Calculated properties

According to r2SCAN, interstitial O next to interstitial O in beta-Ga2O3 [C2/m] (charge -2) (remark: such values missed their lab check, which had only other elements) has an initial-state Ga 2p core-level binding-energy shift relative to the perfect crystal, averaged over 2 atoms 2.3 Å from the defect center of -0.95 eV, an initial-state Ga 2p core-level binding-energy shift relative to the perfect crystal, averaged over 2 atoms 2.4 Å from the defect center of -0.38 eV and an initial-state Ga 2p core-level binding-energy shift relative to the perfect crystal, averaged over 2 atoms 3.0 Å from the defect center of -0.56 eV.